amorphous Si22.9Mg10.9Zr3.1Y1.9O52N9.2
functional: r2SCAN+rVV10
remark: a learned potential made the glass
harmonic heat capacity (100 K): 0.235 J/(g K)
harmonic heat capacity (150 K): 0.383 J/(g K)
harmonic heat capacity (200 K): 0.506 J/(g K)
harmonic heat capacity (250 K): 0.605 J/(g K)
harmonic heat capacity (300 K): 0.686 J/(g K)
harmonic heat capacity (400 K): 0.802 J/(g K)